At the LDA level, Al2Ga2P3As [Pm] (-0.8% [100] uniaxial strain) shows an electron effective mass m* of 0.29 m_e.

According to PBEsol, PtLiSi [F-43m] ((001) plane strained biaxially by +2%) has a volumetric mass density of 8.278 g/cm3, an average nearest-neighbor distance of 2.467 Å, a min. Si–1NN distance of 2.467 Å, a longest Si bond length in the first coordination shell of 2.467 Å and a strain perpendicular to the (001) plane of -2.662 %.

According to PBE, CrMoN2 [P-3m1] has a volume of 9 A^3/atom.

According to PBE, rutile WO2 [P42/mnm] has a lowest zone-center optical phonon frequency (negative if imaginary) of 143.3 cm-1.

At the PBE level, CrMn3O8 [C2/m] (+1.6% uniaxial strain along [001]) shows a unit cell dimension a of 8.765 Å, a cell parameter along the b axis of 5.759 Å, a c-axis lattice parameter of 4.502 Å, a volumetric mass density of 5.039 g/cm3, an average nearest-neighbor distance of 1.893 Å and a min. Cr–1NN distance of 1.901 Å.

According to PET-OMAD-S (machine-learned potential), NaHZnSiO4 [P2_12_12_1] ((100) plane strained biaxially by +1.5%) has a volume of 12 A^3/atom.

According to PBE, MgTiO3 [I4/mcm] (under an applied pressure of 2 GPa) has a unit cell dimension a of 5.291 Å, a c-axis lattice parameter of 7.524 Å, a volumetric mass density of 3.790 g/cm3, an average nearest-neighbor distance of 1.992 Å, a min. O–1NN distance of 1.881 Å and a longest O bond length in the first coordination shell of 1.970 Å. Experiment gives MgTiO3 (R-3) at ambient pressure a density of 3.85 g/cm³.

According to PBE, YSc2N3 [P-3m1] has a formation enthalpy of -1.8 eV per atom.